Computed values

Calculations on the (110) face of PbSnO3 (space group Cmcm) (12.4 Å film) with PBEsol yield an E_surf of 0.87 J/m2.

With PBEsol, we obtain for the (010) face of SnO2 (space group Pbca) (9.7 Å film) an E_surf of 1.37 J/m2.

Calculations on the (111) face of antifluorite Be2B (13.2 Å film) with PBE yield an E_surf of 1.90 J/m2.

Calculations on the (11-20) surface of NaCrSe2 (space group R-3m) (5.6 Å film) with PBEsol yield an E_surf of 0.77 J/m2.

Calculations on the (100) surface of WMo (space group Cmmm) (6.4 Å film) with EAM (force field) yield an E_surf of 2.77 J/m2.

Calculations on the (100) surface of SrCoNiAs2 (space group I-4m2) (4.0 Å film) with PBE yield an E_surf of 0.74 J/m2.

Calculations on the (0001) face of hexagonal Na3Bi (space group P63/mmc) (5.6 Å film) with r2SCAN yield an E_surf of 0.36 J/m2.

With PBE, we obtain for the (100) face of Fe2CoNi (space group I-4m2) (3.5 Å film) an E_surf of 2.25 J/m2.